Simulation summary

crystal  symmetry  system  method  remark  result
α-AlF₃(011̄2) with an added AlF₃ monomer  -  reaction Al* + 3 F* + SiCl4(g) → AlF2Cl(g) + SiFCl3(g) at the added Al atom (originally bonded to 5 F), surface unit cell of 1.92 nm²  r2SCAN+rVV10  this method missed its lab check on which materials etch  overall reaction energy per atom removed 3.18 eV
silicon (Si)  -  Fe at an interstitial site (Feᵢ), charge +1, spin 3/2, about C3v symmetry, nucleus: Fe with 10 Si at 2.42 to 2.80 Å, part of the defect and with the most spin  r2SCAN on HSE06 geometries  -  spin density integrated over the atom's Voronoi cell 2.556 electrons
the reaction CCHCHC(O)CHC* → CCHC(O)CHCC* + H* on Mo(110)  -  -  r2SCAN+rVV10//rev-vdW-DF2  not checked against measurements  reaction energy relative to isolated adsorbed species, without coadsorbate interactions -0.15 eV
aqueous cleavage of the Si-N bond of Si(OH)-NH at a corner of the cage Si4(NH)6, whose other corners bear H (a cluster model of silicon nitride) by water  -  neat H₂O, direct path not via an adduct, 3 added explicit H₂O  ωB97M-V/SMD//B3LYP-D4  this method missed its lab check  ΔG of the reactant complex vs. separated reactants (25 °C) 6.8 kJ mol⁻¹; Gibbs free energy of the transition state (Si–O formation, Si–N cleavage) relative to the separated reactants at 25 °C 57.5 kJ mol⁻¹; ΔG of the product complex vs. separated reactants (25 °C) -83.5 kJ mol⁻¹
a-ZrO₂ on a-Al₂O₃  -  Al atom (bonded to 3 O at 1.79 to 1.84 Å and 1 Al at 2.62 Å; 1.5 Å from the defect's centre; 4.7 Å into the amorphous Al2O3 from the interface) at an O vacancy (charge 0; 5.2 Å into the amorphous Al2O3 from the interface) in a stack  r2SCAN ΔSCF on HSE06 geometries  atoms' shifts narrowly missed their lab check; one small model of the interface; the frozen core made Al's shifts 12% off in test molecules  Al 2p core-electron binding energy shift (ΔCEBE), zeroed at the interior average of the amorphous Al₂O₃ film without the defect -1.30 eV
C out-diffusion at the Co/Si-terminated CoSi(100) surface  -  1.3 at./nm² of C, subsurface-to-surface migration between the most stable sites, starting depth up to 2.15 Å  rev-vdW-DF2 + harmonic transition-state theory  not checked against measurements; almost no barrier, so only a formal rate  common logarithm of the first-order rate constant (s⁻¹) at 200 °C 12.9; common logarithm of the first-order rate constant (s⁻¹) at 300 °C 12.9; common logarithm of the first-order rate constant (s⁻¹) at 400 °C 12.9
clean m-HfO₂(001)  -  surface Hf atom (bonded to 4 O, and to Br of the adsorbate; 0.8 Å below the adsorbate-free surface's top heavy atom) beside reacted HBr (split into Br (on Hf) and H (on O)), adsorption density 0.95 nm⁻²  r2SCAN+rVV10  the surface is metastable, as it has a lower form; other products may be lower  smallest bond length d(Hf–O) 1.91 Å; maximum bond distance r_max(Hf–O) 2.16 Å; length of the Hf-Br bond to the adsorbed species 2.57 Å
gallium arsenide (GaAs)  F4̄3m  glide on (111) with slip vector 1/6[112̄], glide-set plane, stretched 3% along the slip-plane normal, with the work term of that constant normal stress included in the energy  DFT (r2SCAN)  -  slip vector magnitude 2.314 Å
amorphous InGaZnO₄ cooled from the melt at 270 K/ps  -  O atom (bonded to 2 In and 1 Zn; 3.91 Å from the defect) at interstitial H (charge -1; as a hydroxyl; nearest metals Zn at 2.4 Å, Zn at 2.5 Å, In at 2.7 Å, In at 2.8 Å and Ga at 3.2 Å)  DFT (r2SCAN)  such values missed their lab check; a learned potential made the glass; metals trap two of the electrons, and in HSE06 such forms are almost never as stable as charge +1  ¹⁷O quadrupolar coupling constant C_Q 3.86 MHz; electric field gradient asymmetry parameter 0.81
α-cristobalite SiO2(101) with 4.9 single silanols per nm²  -  etch step (*O)3SiBr + H2O(g) → (*O)2SiBr(OH) + *OH (H2O breaking the Si-O back bond), 1.63 nm² cell  HSE06-D3(BJ)//r2SCAN+rVV10  r2SCAN+rVV10 missed its lab check on barriers; a lower path may exist  ΔE‡ relative to the adsorbed reactants 1.90 eV; ΔETS vs. isolated reactants 1.30 eV; reverse activation barrier 0.27 eV
an isolated pair of neutral Ar and I atoms  -  lowest electronic state found, relative to the separate atoms  scalar-relativistic MP2  not checked against measurements  pair potential V(r) at r = 0.4 Å 3104.0 eV; pair potential V(r) at r = 0.45 Å 2264.2 eV; pair potential V(r) at r = 0.5 Å 1704.0 eV; pair potential V(r) at r = 0.6 Å 1004.8 eV; pair potential V(r) at r = 0.7 Å 605.5 eV; pair potential V(r) at r = 0.8 Å 387.7 eV
boron nitride (BN)  F4̄3m  Ru at an interstitial site (Ruᵢ), most stable configuration on the diffusion path  hybrid DFT (HSE06)  not checked against measurements  V_rel (q = +2, EF = VBM) 21.9 Å3; Ω_rel for q = +2 with EF at the conduction-band minimum 23.0 Å3
zinc-blende silicon carbide  -  H substituting for C (HC), BTE-RTA, T = 300 K, q = +3, n_def = 1e20 cm⁻³, carrier-phonon scattering not included  r2SCAN + T-matrix and Boltzmann transport  this method missed its lab check on dopants that give free carriers; the defect's scattering is probably a little low; rough, as an atom is too loosely held to be harmonic  phonon frequency at 50% cumulative lattice thermal conductivity 1.9 THz; cutoff phonon mean free path for 50% accumulation of κ_lat 2200 nm
cyclic adsorbate cyclo[C(CHCH)CHCHCHCH] on an Ir(111) slab  -  -  rev-vdW-DF2  -  shortest interfacial C–Ir bond, adsorbate C to surface Ir 2.02 Å; longest carbon-carbon bond length in the adsorbate 1.49 Å
amorphous phase of In-Ga-Zn-O with 1:3:2 cation stoichiometry  -  Ga atom (neighbours O at 1.77, 1.80 and 1.81 Å; nearest metal Ga at 2.83 Å; 2.32 Å from the defect) at an O vacancy (charge +2; the missing O was bonded to 2 Ga and 1 Zn; nearest metals Ga at 2.3 Å, Zn at 2.7 Å, Ga at 3.2 Å, Ga at 3.4 Å and Zn at 3.5 Å)  HSE06 on r2SCAN geometries  such values missed their lab check; a learned potential made the glass  C_Q (e²qQ/h) of ⁷¹Ga 65.6 MHz; electric field gradient asymmetry parameter 0.23
V_O defect in amorphous Ga-Zn oxide, Ga/Zn = 1/2  -  model 4 (156 atoms/cell)  HSE06 + transition-state theory with r2SCAN prefactors  a learned potential made the glass; not checked against measurements  lg(D / cm² s⁻¹) at 100 °C for q = +2 -26.1; lg(D / cm² s⁻¹) at 200 °C for q = +2 -20.5; lg(D / cm² s⁻¹) at 300 °C for q = +2 -16.8; lg(D / cm² s⁻¹) at 400 °C for q = +2 -14.3